We ran PBEsol on interfacial O in the Ir(111)/Si3N4(0001) coincidence interface (beta polymorph of Si3N4) (interfacial solute density of one atom per 1.60 nm², 25:3 surface cells in coincidence at 30°, Si3N4 side strained by 3.2% and 3.2%) (remark: the same calculation in r2SCAN missed its lab check; an idealized interface, with no sites tried inside the Si3N4; the fracture surfaces are metastable; includes a transfer of charge that parted faces wouldn't have) and found that its ΔW_sep per solute atom (Rice-Wang), solute on the Si3N4 fracture surface, negative for embrittlement is 0.71 eV.
When Al substituting for Co at the coincidence interface of Si-terminated CoSi2(111) with Si-terminated 3C-SiC(111) (one solute atom per 1.10 nm², matched at 9:13 surface cells, rotated by 13.9°, SiC strained by 1.5% and 1.5%) is calculated with r²SCAN (remark: this method missed its lab check; an idealized interface, with no sites tried inside the SiC), the ΔW_sep per solute atom (Rice-Wang), solute on the CoSi2 fracture surface, negative for embrittlement is -1.11 eV and the shift in the work of separation per unit interface area due to segregation, for cleavage leaving the solute on CoSi2 is -0.16 J/m².
We ran r²SCAN on zinc at the coincidence-lattice interface between the (110) face of Mo and the (001) face of TiN (interfacial solute density of one atom per 0.84 nm², 12:10 surface cells in coincidence at 26.2°, TiN side strained by -1.9% and -4.1%) (remark: this method missed its lab check; an idealized interface, with no sites tried inside the TiN; the fracture surfaces are metastable) and found that its Rice-Wang embrittlement energy per solute atom, signed negative for embrittlers and positive for cohesion enhancers, solute ending up on the Mo fracture surface is -1.65 eV and its work of separation with solute minus that without, per area (solute on the Mo side of the fracture) is -0.31 J/m².
We ran r²SCAN on Fe at the coincidence interface of Ru(0001) with Ti-terminated TiN(111) (one solute atom per 1.01 nm², matched at 16:13 surface cells, rotated by 13.9°, TiN strained by 0.3% and 0.3%) (remark: this method missed its lab check; an idealized interface, with no sites tried inside the TiN; the conductor would break within itself first) and found that its ΔW_sep per solute atom (Rice-Wang), solute on the TiN fracture surface, negative for embrittlement is 0.70 eV and its shift in the work of separation per unit interface area due to segregation, for cleavage leaving the solute on TiN is 0.11 J/m².
We ran RPBE on interfacial Mo in the Cu(111)/Si3N4(0001) coincidence interface (beta polymorph of Si3N4) (interfacial solute density of one atom per 0.50 nm², 9:1 surface cells in coincidence at 0°, Si3N4 side strained by -0.3% and -0.3%) (remark: the same calculation in r2SCAN missed its lab check; an idealized interface, with no sites tried inside the Si3N4; the fracture surfaces are metastable; the conductor would break within itself first; holds only for this coverage, as the guest rebuilds the face; includes a transfer of charge that parted faces wouldn't have) and found that its ΔW_sep per solute atom (Rice-Wang), solute on the Si3N4 fracture surface, negative for embrittlement is -0.77 eV.
We ran RPBE on Pt at the Σ11 (113)[1-10] symmetric tilt grain boundary in fcc Cu (one solute atom per 0.85 nm²) (remark: only its sign in r2SCAN was checked against measurements) and found that its ΔW_sep per solute atom (Rice-Wang), as-cleaved solute site, negative for embrittlement is 0.29 eV.
When Cl substituting for Ni at the coincidence interface of Si-terminated NiSi2(111) with O-terminated α-quartz SiO2(0001) (interfacial solute density of one atom per 0.88 nm², 7:4 surface cells in coincidence at 19.1°, SiO2 side strained by 2.4% and 2.4%) is calculated with RPBE (remark: the same calculation in r2SCAN missed its lab check; an idealized interface, with no sites tried inside the SiO2; the partner has distorted; a lower, rearranged form isn't counted; the conductor would break within itself first; the bare oxygen-rich face may have a lower form), the ΔW_sep per solute atom (Rice-Wang), solute on the NiSi2 fracture surface, negative for embrittlement is -1.42 eV.
When gold at the coincidence-lattice interface of copper (111) with the nitrogen-terminated (0001) face of WC-type TaN (interfacial solute density of one atom per 0.66 nm², 4:3 surface cells in coincidence at 30°, TaN side strained by -0.6% and -0.6%) is calculated with r²SCAN (remark: this method missed its lab check; an idealized interface, with no sites tried inside the TaN; the fracture surfaces are metastable; the host has moments that may be an artifact), the Rice-Wang embrittlement energy per solute atom, signed negative for embrittlers and positive for cohesion enhancers, solute ending up on the Cu fracture surface is -0.61 eV and the work of separation with solute minus that without, per area (solute on the Cu side of the fracture) is -0.15 J/m².
When Ni at the Σ13 (431)[-111] symmetric tilt grain boundary in bcc Mo (one solute atom per 1.01 nm²) is calculated with RPBE (remark: only its sign in r2SCAN was checked against measurements), the Rice-Wang strengthening energy per solute atom (positive = strengthening, negative = embrittling), solute in its most stable site on either fracture surface is -0.29 eV.
When Mn solute at the Ir(111)∥bcc-Ta(110) CSL interface (A = 0.77 nm² per solute, coincidence lattice of 6:5 surface meshes, azimuthal rotation 19.5°, Ta strained by 0.8% and -1.3%) is calculated with RPBE (remark: the same calculation in r2SCAN missed its lab check; an idealized interface, with no sites tried inside the Ta; the conductor would break within itself first), the Rice-Wang embrittlement energy per solute atom, signed negative for embrittlers and positive for cohesion enhancers, solute ending up on the Ta fracture surface is 1.03 eV.
We ran r²SCAN on sulfur at the coincidence-lattice interface between the (111) face of Cu and the (110) face of Mo (A = 1.11 nm² per solute, coincidence lattice of 10:8 surface meshes, azimuthal rotation 5.3°, Mo strained by 0.3% and -1.7%) (remark: this method missed its lab check; an idealized interface, with no sites tried inside the Mo; the conductor would break within itself first) and found that its Rice-Wang embrittlement energy per solute atom, signed negative for embrittlers and positive for cohesion enhancers, solute ending up on the Cu fracture surface is -1.49 eV and its work of separation with solute minus that without, per area (solute on the Cu side of the fracture) is -0.22 J/m².
We ran RPBE on Si in the W Σ17 (530)[001] symmetric tilt GB (bcc) (area per solute atom of 0.88 nm²) (remark: only its sign in r2SCAN was checked against measurements) and found that its Rice-Wang strengthening energy per solute atom (positive = strengthening, negative = embrittling), solute in its most stable site on either fracture surface is -1.56 eV.
We ran RPBE on Ni at the Σ7 (321)[-111] symmetric tilt grain boundary in fcc Rh (one solute atom per 0.81 nm²) (remark: only its sign in r2SCAN was checked against measurements) and found that its Rice-Wang strengthening energy per solute atom (positive = strengthening, negative = embrittling), solute in its most stable site on either fracture surface is -0.14 eV.
When Ni at the coincidence interface of Cu(111) with N-terminated wurtzite AlN(000-1) (one solute atom per 0.72 nm², matched at 13:9 surface cells, rotated by 13.9°, AlN strained by -2.2% and -2.2%) is calculated with PBEsol (remark: the same calculation in r2SCAN missed its lab check; an idealized interface, with no sites tried inside the AlN; the cell's two interfaces act on each other across the thin layer; the conductor would break within itself first; the fracture surfaces are metastable), the Rice-Wang embrittlement energy per solute atom, signed negative for embrittlers and positive for cohesion enhancers, solute ending up on the Cu fracture surface is 0.05 eV.
We ran RPBE on C substituting for Si at the coincidence interface of tetragonal MoSi2(110) with N-terminated TiN(111) (one solute atom per 0.71 nm², matched at 4:9 surface cells, rotated by 0.1°, TiN strained by 0.9% and 0.6%) (remark: the same calculation in r2SCAN missed its lab check; an idealized interface, with no sites tried inside the TiN; the fracture surfaces are metastable) and found that its ΔW_sep per solute atom (Rice-Wang), solute on the MoSi2 fracture surface, negative for embrittlement is -0.52 eV.
When Sn substituting for W at the (112)[1-10] symmetric tilt grain boundary in C11b WSi2 (one solute atom per 0.82 nm²) is calculated with r²SCAN (remark: not checked against measurements), the ΔW_sep per solute atom (Rice-Wang), as-cleaved solute site, negative for embrittlement is -3.15 eV, the change in the Griffith work of interfacial separation due to the solute (solute left at the site where cleavage finds it) is -0.62 J/m² and the solute segregation energy to the free surface of WSi2, substitutional bulk reference, no migration to another surface site after cleavage (negative favours segregation) is -5.71 eV.
When tin at the coincidence-lattice interface of molybdenum (110) with the tantalum-terminated (0001) face of WC-type TaN (interfacial solute density of one atom per 1.05 nm², 15:14 surface cells in coincidence at 0.4°, TaN side strained by 1.4% and -0.7%) is calculated with PBEsol (remark: the same calculation in r2SCAN missed its lab check; an idealized interface, with no sites tried inside the TaN), the ΔW_sep per solute atom (Rice-Wang), solute on the TaN fracture surface, negative for embrittlement is -1.19 eV.
When P on the Si site at the (101) twin boundary in C54 TiSi2 (one solute atom per 0.80 nm², Miller indices for the setting with short a, intermediate b and long c) is calculated with PBEsol (remark: not checked against measurements), the Rice-Wang strengthening energy per solute atom (positive = strengthening, negative = embrittling), solute in its most stable site on either fracture surface is -0.41 eV.
When Ni at the (21-31) twin boundary in hcp Ru (one solute atom per 0.93 nm²) is calculated with r²SCAN (remark: only its sign was checked against measurements; the host has moments that may be an artifact), the Rice-Wang strengthening energy per solute atom (positive = strengthening, negative = embrittling), solute in its most stable site on either fracture surface is -0.30 eV and the change in work of separation per unit area (solute at its most stable site on either fracture surface) is -0.05 J/m².
We ran PBEsol on carbon atom occupying an interstitial hole at the Σ3 (111)[1-10] symmetric tilt CSL boundary in CsCl-structure RuAl (area per solute atom of 0.62 nm²) (remark: not checked against measurements; the fracture surfaces are metastable) and found that its Rice-Wang strengthening energy per solute atom (positive = strengthening, negative = embrittling), solute in its most stable site on either fracture surface is -1.91 eV.
We ran PBEsol on ruthenium at the coincidence-lattice interface between the (111) face of Rh and the (0001) face of Ti (A = 1.00 nm² per solute, coincidence lattice of 16:13 surface meshes, azimuthal rotation 13.9°, Ti strained by 1.6% and 1.6%) (remark: the same calculation in r2SCAN missed its lab check; an idealized interface, with no sites tried inside the Ti; a lower structure may exist; the conductor would break within itself first) and found that its Rice-Wang embrittlement energy per solute atom, signed negative for embrittlers and positive for cohesion enhancers, solute ending up on the Rh fracture surface is -0.20 eV.
We ran RPBE on Mg-segregated Cu(111)/3C-SiC(-1-1-1) coincidence interface, C-terminated (interfacial solute density of one atom per 0.72 nm², 13:9 surface cells in coincidence at 13.9°, SiC side strained by -1.4% and -1.4%) (remark: the same calculation in r2SCAN missed its lab check; an idealized interface, with no sites tried inside the SiC) and found that its Rice-Wang embrittlement energy per solute atom, signed negative for embrittlers and positive for cohesion enhancers, solute ending up on the Cu fracture surface is 0.54 eV.
When substitutional Ni on the Rh site at the Σ3 (112)[1-10] symmetric tilt grain boundary of CsCl-type RhAl (area per solute atom of 0.87 nm²) is calculated with RPBE (remark: not checked against measurements), the Rice-Wang strengthening energy per solute atom (positive = strengthening, negative = embrittling), solute in its most stable site on either fracture surface is -0.15 eV.
We ran PBEsol on Al substituting for Si at the coincidence interface of tetragonal WSi2(110) with N-terminated TiN(111) (one solute atom per 0.71 nm², matched at 4:9 surface cells, rotated by 0.2°, TiN strained by 1.2% and 0.4%) (remark: the same calculation in r2SCAN missed its lab check; an idealized interface, with no sites tried inside the TiN; the fracture surfaces are metastable) and found that its ΔW_sep per solute atom (Rice-Wang), solute on the TiN fracture surface, negative for embrittlement is -0.51 eV.
When the (10-12) twin boundary in WC-type TaN with interstitial H (area per solute atom of 0.69 nm²) is calculated with r²SCAN (remark: not checked against measurements), the ΔW_sep per solute atom (Rice-Wang), as-cleaved solute site, negative for embrittlement is -0.78 eV, the change in the Griffith work of interfacial separation due to the solute (solute left at the site where cleavage finds it) is -0.18 J/m² and the segregation energy to the free surface from an interstitial site in bulk TaN, solute left where cleavage leaves it (negative if bound) is -2.09 eV.
We ran rev-vdW-DF2 on the Ti_Co substitutional defect at the coincidence interface of CoSi2(111) terminated by Si and two graphene layers (one solute atom per 1.10 nm², matched at 3:7 surface cells, rotated by 10.9°, graphene strained by 0.1% and 0.1%) (remark: the same calculation in r2SCAN missed its lab check; an idealized interface, with no sites tried inside the graphene; a lower, rearranged form isn't counted) and found that its ΔW_sep per solute atom (Rice-Wang), solute on the CoSi2 fracture surface, negative for embrittlement is -0.13 eV.
We ran RPBE on substitutional Mo at the Ir site of the Σ5 (310)[001] symmetric tilt grain boundary in CsCl-type IrAl (area per solute atom of 0.85 nm²) (remark: not checked against measurements) and found that its ΔW_sep per solute atom (Rice-Wang), as-cleaved solute site, negative for embrittlement is 1.16 eV.